ordered AlSb<sub>0.5</sub>As<sub>0.5</sub> [P-4m2, #115], H<sub>As</sub> center, an ordered alloy, with the pure elements as reservoirs; HSE06 hybrid DFT (remark: a lower state may be missing; not checked against measurements); formation energy with Fermi level at valence band top (charge +2) 2.58 eV
zinc(II) oxide (ZnO), Rh<sub>Zn</sub> center, neutral, 3 unpaired electrons, averaged over directions; HSE06 (partly with r2SCAN force constants) + T-matrix and Boltzmann transport (remark: the same calculation in r2SCAN missed its lab check; leaves out scattering by the defect's spin or reorientation); threshold defect concentration (lowering the lattice thermal conductivity at 300 K by 10%) 1.3e+19 cm⁻³; threshold defect concentration (lowering the lattice thermal conductivity at 300 K by 50%) 3.3e+20 cm⁻³
silanol-terminated SiO<sub>2</sub> (α-cristobalite, (101) face) with 4.9 single ≡Si–OH sites per nm², O atom (in C4H12NOSi; bonded to H and Si; accepting an H bond from O, donating an H bond to O) of the adsorbed product of the step O-SiH2(NHtBu)* + OH → O-SiH(NHtBu)(OH)* + H (earlier: SiH2(NHtBu)2 binds at O-H and loses NHtBu as tBuNH2), coverage 0.61 per nm²; HSE06 ΔSCF on r2SCAN+rVV10 geometries (remark: its lab check passed, but had no case like this; the product may have lower forms); core-level O 1s binding energy (from the vacuum level of the adsorbate-free surface, calibrated to one measured line) 538.01 eV; core-level O 1s binding-energy shift (relative to the substrate's own line) 0.06 eV
gaseous YCp2(SiH3), name: bis(cyclopentadienyl)(silyl)yttrium; ωB97M-V//ωB97X-D3(BJ); change in the cation's energy on relaxing from the neutral's geometry (the cation is rearranged) -0.73 eV; change in the anion's energy on relaxing from the neutral's geometry -0.11 eV
Si–O bond cleavage in Si(OSiH<sub>3</sub>)F<sub>2</sub>-OSiH<sub>3</sub> (a cluster model of SiO<sub>2</sub>) by F⁻ in aqueous solution, no further explicit waters, etchant at 1 mol/L, associative path; r2SCAN-D4/SMD//B3LYP-D4 (remark: this method missed its lab check; the change with temperature is unreliable; rough, as its top isn't a saddle; with so few waters the barrier may be far off); log10 of the Eyring rate per bond in s⁻¹ (80 °C, 1 mol/L of etchant) -4.5
scandium-doped ZrO<sub>2</sub>, monoclinic P21/c polymorph, 12.5% cation-site substitution, 3.12% of O sites vacant as compensation, clamped to the polar phase's (111) plane at +2% biaxial strain, in its own lowest orientation, one quasi-random Zr28Sc4O62 cell; r2SCAN meta-GGA (remark: not checked against measurements); shortest edge of the pseudocubic cell 5.004 Å; middle edge of the pseudocubic cell 5.150 Å; longest edge of the pseudocubic cell 5.341 Å
Ti(N(CH<sub>3</sub>)<sub>2</sub>)4(ads) → Ti(N(CH<sub>3</sub>)<sub>2</sub>)3(ads) + N(CH<sub>3</sub>)<sub>2</sub>(ads) on C54-TiSi<sub>2</sub>(111) (Si termination) precovered with 13.2 H atoms per nm², 1.82 nm² cell; optB88-vdW//rev-vdW-DF2 (remark: the same calculation in rev-vdW-DF2 missed its lab check on clean surfaces' barriers; the layer has a lower arrangement that the search missed; the surface itself rearranges; counts from the reactant's rearranged layer; the top may be too high, as its layer is in a higher form than the reactant's; the search may have missed a lower arrangement of the layer; may include a further rebuilding of the surface; any barrier to entering the layer is left out); energy of the transition state relative to the gas-phase reactant -0.18 eV
graphene-supported single Bi adatom; transition-state theory on rev-vdW-DF2 (remark: the same calculation in r2SCAN+rVV10 missed its lab check on barriers; a barrier under about 0.01 eV isn't resolved; the search for paths was incomplete; the prefactor is assumed, and may be tenfold off; only a scale, as the barrier is under 3 kT); rate per path of hopping in the easiest direction (25 °C) 5.7e+12 s⁻¹; rate per path of hopping in the easiest direction (100 °C) 7.3e+12 s⁻¹; rate per path of hopping in the easiest direction (250 °C) 1e+13 s⁻¹; rate per path of hopping in the easiest direction (400 °C) 1.4e+13 s⁻¹
monoclinic HfO2 [P21/c], Mg on Hf's site next to Nb on Hf's site, charge -2, spin 1/2, about C1 symmetry, nucleus: O with 1 Nb at 2.04 Å and 2 Hf at 2.04 to 2.14 Å, 2.04 Å from the atom with the most spin; PBEsol on HSE06 geometries; isotropic ¹⁷O hyperfine coupling a 3.57 MHz; axial ¹⁷O hyperfine coupling b (A∥ = a + 2b) -3.28 MHz; quadrupole coupling eQVzz/h of ¹⁷O -1.28 MHz; net spin on the atom (in its Voronoi cell) 0.032 electrons
substitutional Sb on Si sites at the CoSi(001)/TiN(111) interface (B20 CoSi, N-terminated TiN), one solute atom per 1.15 nm², matched at 6:15 surface cells, rotated by 0°, TiN strained by 1.5% and -2.4%; RPBE (remark: the same calculation in r2SCAN missed its lab check; an idealized interface, with no sites tried inside the TiN; the host has moments that may be an artifact; the interface was relaxed in a higher electronic state); Rice-Wang change in the work of separation per solute atom (negative if embrittling) (solute on the TiN fracture surface) -0.03 eV
single W adatom on the Al(111) surface whose outermost layer is one-quarter In; transition-state theory on PBEsol (remark: not checked against measurements; the adatom is metastable, as it's lower once it enters or rearranges the surface; functionals disagree on its spin; the added element's arrangement is assumed; the prefactor is assumed, and may be tenfold off); rate per path of exchange with a surface atom (25 °C) 26 s⁻¹; rate per path of exchange with a surface atom (100 °C) 6300 s⁻¹; rate per path of exchange with a surface atom (250 °C) 3.6e+06 s⁻¹; rate per path of exchange with a surface atom (400 °C) 1.3e+08 s⁻¹
hexagonal lanthana, nearest-neighbor N<sub>O</sub>–Al<sub>La</sub> pair, charge +2, at a 4-fold site of O, C1 symmetry, local vibrational mode: the 3rd highest of 5, mainly a stretch of O-Al; RPBE at r2SCAN's lattice (remark: its lab check passed, but had no case like this); harmonic wavenumber 668 cm-1